Calculated properties

Calculations on the (110) surface of zinc-blende CdSe (F-43m) (ending in CdSe over CdSe, from the bulk band edges) with HSE06 yield an electron affinity of 4.74 eV. Measurements on CdSe (P63mc) find an electron affinity of 4.95 eV (approximate value).
Calculations on 2-MnP4 (P-1) with r2SCAN yield a nearest neighbours (P–P) of 2.18 Å and a nearest neighbours (Mn–P) of 2.22 Å.
Calculations on O on P's site in In4As3P (Pmm2) with HSE06 yield a transition level above valence band (+1/0) of 0.64 eV and a transition level below conduction band (+1/0) of 0.00 eV.
With CCSD(T) embedded in RPA+, we obtain for N migration by the vacancy mechanism in SiC (3C, on C's site, paired with a vacancy of C, charge +1) (remark: The region's orbitals weren't clearly set apart from the rest in both structures, so the two regions may not be alike; this method missed its lab check) a migration barrier (in all three dimensions) of 4.00 eV.
Calculations on a weberite-type TaLa3O7(110) slab (outermost layer a half layer of O, subsurface 2 O and O, from the bulk band edges) with HSE06 yield an electron affinity of 1.94 eV.
With HSE06, we obtain for a FeMg2TeO6(001) slab (P1, no. 1) (outermost layer Fe, subsurface 3 O, from the bulk band edges) an ionization energy of 5.43 eV.
Calculations on the (20-1) surface of PbGe(PO4)2 (C2/c) (ending in half a plane of PbO2 over 2 O) with r2SCAN yield a mean surface energy of 0.71 J/m², a filled surface states above valence top of 0.73 eV, an empty surface states below conduction bottom of 0.68 eV and a mean tensile surface stress averaged over directions of 1.6 N/m.
With r2SCAN, we obtain for the V_In-Si_Ga associate in IGZO (P2/m, no. 10) (an ordered alloy) (remark: Si_Ga–v_In(+1) can rearrange into a lower defect; the host may rearrange around Si_Ga–v_In(+1); Si_Ga–v_In can rearrange into a lower defect) a transition level above valence band (+1/-1) of 0.02 eV.
Calculations on a small electron polaron in Ba3Nb2O18P4 (P-1, no. 2) with r2SCAN yield a trapping energy of 0.99 eV, a level below conduction band of 2.06 eV, a distortion energy of 1.07 eV and a hopping barrier of 0.33 eV.
With r²SCAN with HSE06 band edges, we obtain for an Al_Si center in spurrite (Ca5Si2O11C) (site 4e at 0.44 0.22 0.37, in the growth that favours it most) (remark: further charges may be stable) a formation energy with Fermi level at valence band top (charge +1) of 1.95 eV, a formation energy with Fermi level at valence band top (charge 0) of 0.97 eV and a formation energy with Fermi level at valence band top (charge -1) of 2.64 eV.
Calculations on CrSeI (Cmcm) with r²SCAN+rVV10 yield an exfoliation energy of 10.3 meV/Å², an exfoliation energy of 32 meV/atom and an exfoliation energy from a better stacking of 15.2 meV/Å².
With HSE06, we obtain for a MnZnSi2O6(010) slab (C2/c, no. 15) (outermost layer Zn (out of ZnO2), subsurface 2 O (out of ZnO2) and Mn, from the bulk band edges) an electron affinity of 2.50 eV.